bixbyite In2O3 (Ia-3, No. 206), vacant In site, charge +2, spin 3/2, on the In site with 6 O at a mean 2.19 Å, about C2 symmetry, nucleus: In with 6 O at 2.12 to 2.47 Å, 4.16 Å from the atom with the most spin, mean of 2 alike
functional: r²SCAN on HSE06 geometries
remark: a lower, rearranged state exists; the state is in doubt; the ground state is unsure; the isotropic part lacks core polarization
isotropic hyperfine coupling constant a_iso for ¹¹⁵In: -13.1 MHz
axial hyperfine parameter b for indium-115 (with A∥ = a + 2b): 0.16 MHz

the gas-phase reaction NbCl5(PMe3) → NbCl5 + PMe3
functional: a collision-limit estimate on r²SCAN-D4//PBE0-D3(BJ)
remark: not checked against measurements
upper limit of log10 k∞ (k∞ in s⁻¹) at 200 °C: 4.6
upper limit of log10 k∞ (k∞ in s⁻¹) at 300 °C: 6.9
upper limit of log10 k∞ (k∞ in s⁻¹) at 400 °C: 8.6

a-HfO2 slab with 6.7 surface OH per nm², bis(cyclopentadienyl)ruthenium adsorbed, in-plane cell area 1.19 nm²
functional: transition-state theory on rev-vdW-DF2//r²SCAN+rVV10
remark: not checked against measurements; one patch of a glass that a learned potential made
Arrhenius desorption activation energy of the intact molecule at 250 °C: 0.77 eV
log10[k_des,mol (s⁻¹)] at 150 °C: 7.1
log10[k_des,mol (s⁻¹)] at 250 °C: 8.9
log10[k_des,mol (s⁻¹)] at 350 °C: 10.1
log10[k_des,mol (s⁻¹)] at 450 °C: 10.9

amorphous oxide with a metal composition of In:Ga:Zn = 2:1:3, In atom (bonded to 5 O at 2.07 to 2.20 Å) (the lower in coupling of 2 such), non-defective cell, melt-quench realization 2
functional: r²SCAN
remark: such values missed their lab check, which had only other elements; a learned potential made the glass
quadrupole coupling constant C_Q of ¹¹⁵In: -83 MHz
quadrupole asymmetry parameter η: 0.43

amorphous SiO2 with 4.1 OH per nm², isopropoxodimethylaluminium adsorbed, 1.45 nm² cell
functional: ωB97M-V//r²SCAN+rVV10
remark: not checked against measurements; one patch of a glass that a learned potential made; the reference surface relaxed to a lower form; the slab has a lower form
adsorption energy of the intact molecule, negative when bound: -1.75 eV

the gas-phase dissociative electron attachment e⁻ + IrCl(PF3)2 → IrCl(PF3) + PF3⁻
functional: PBE0-D3(BJ)//ωB97X-D3(BJ)
remark: not checked against measurements; includes a large, rough spin-orbit shift
0 K thermochemical limit for the reaction: 2.83 eV

amorphous oxide with a metal composition of In:Ga:Zn = 2:2:1, O atom (bonded to 2 In, 1 Ga and 1 Zn at 1.81 to 2.51 Å), non-defective cell, melt-quench realization 8
functional: r²SCAN
remark: such values missed their lab check; a learned potential made the glass; the sign means little, as η is near 1
¹⁷O QCC (C_Q): 2.50 MHz
quadrupole asymmetry parameter η: 0.98

amorphous InGaZnO4, Ga atom (bonded to 4 O; 2.29 Å from the defect) at interstitial H (charge +1; as a hydroxyl; nearest metals Ga at 2.3 Å, Zn at 2.4 Å, Zn at 2.6 Å, In at 2.8 Å and In at 2.8 Å)
functional: LAK on r²SCAN geometries
remark: such values missed their lab check; a learned potential made the glass; includes a lasting rearrangement of the glass
⁷¹Ga C_Q: 15.0 MHz

amorphous Ti5Si3, melt-quenched
functional: GGA-PBEsol
remark: a learned potential made the glass
volumetric mass density: 4.37 g/cc
volume change from the P63/mcm crystal with as many atoms (uncertain by 0.5 points or more): 2.1 %

shorted FeCAP made of (001)-oriented Pca21 Hf0.5Zr0.5O2 and Mo(110) electrodes, 8 cation planes thick, ordered alloy, bcc Mo strained to fit the film, abrupt single-domain model, polarization counted from cubic fluorite, with Ta in place of all the outermost cations and 1/2 O added for each outermost cation at its top interface, polarized toward the top interface
functional: RPBE on r²SCAN+rVV10 geometries
remark: not checked against measurements
change in electron barrier height at the top interface relative to the stoichiometric interface: -0.18 eV

free-standing slab model of the anatase (I41/amd) TiO2 (112) surface containing 6 cation layers, uncapped, biaxial strain: +2%
functional: HSE06 on r²SCAN+rVV10 geometries
remark: not checked against measurements; the k-mesh can miss a band edge
bulk-referenced electron affinity (average of the two surfaces): 5.24 eV

beta-Ga2O3 (C2/m), Mg on Ga's site next to a vacancy of O, charge 0, spin 1/2, on the O site with 3 Ga at a mean 1.91 Å and the Ga site with 6 O at a mean 2.00 Å, about C1 symmetry, nucleus: O with 4 Ga at 1.87 to 2.07 Å, 1.87 Å from the atom with the most spin
functional: HSE
remark: this charge is never the stable one
smallest-magnitude principal value of the ¹⁷O hyperfine tensor: -28.4 MHz
¹⁷O HFC principal value A_ii (second largest in magnitude): -28.7 MHz
oxygen-17 hyperfine interaction tensor eigenvalue farthest from zero: -49.0 MHz
core contribution to the ¹⁷O Fermi contact term: 4.97 MHz

a-Si3N4 with 4.3 NH2/nm² and 4.3 NH/nm², MoO2Cl2 adsorbed on a full inhibitor layer of CF3C2H4SH (bound by CF3C2H4SH + NH2* → C3H4SF3* + NH3; 3.4 per nm²), lateral cell area 1.16 nm², under 10 Pa of gas
functional: transition-state theory on r²SCAN+rVV10
remark: not checked against measurements; one patch of a glass that a learned potential made; the slab has a lower form; with estimated vibrations
log₁₀ of the equilibrium fractional surface coverage of the undissociated molecule at 400 °C, reactions excluded: -9.2

K2Mg5Sn3 (I4/mmm, No. 139), relaxed using the r2SCAN functional
functional: LAK + Boltzmann transport with a constant mean free path
remark: not checked against measurements
[ρ(B) − ρ(0)]/ρ(0) (orbital, B ⊥ J, mean of three axes, Bλ = 100 T nm): 5.4 %
[ρ(B) − ρ(0)]/ρ(0) (orbital, B ⊥ J, mean of three axes, Bλ = 1000 T nm): 120 %
orbital LMR at B × MFP = 100 T nm (mean of three axes): 2.8 %
orbital LMR at B × MFP = 1000 T nm (mean of three axes): 35 %

gas-phase reaction SeMe → Se + Me
functional: a collision-limit estimate on CCSD(T)//PBE0-D3(BJ)
remark: not checked against measurements
upper limit of log10 k∞ (k∞ in s⁻¹) at 200 °C: -12.2
upper limit of log10 k∞ (k∞ in s⁻¹) at 300 °C: -7.3
upper limit of log10 k∞ (k∞ in s⁻¹) at 400 °C: -3.8

C at the symmetric [1-100] tilt grain boundary with (11-21) boundary plane in hcp Ru, 1 solute atom per 0.84 nm²
functional: r²SCAN
remark: this method missed its lab check
solute binding energy at the most stable site relative to an interstitial site in bulk Ru, negative if bound: -0.34 eV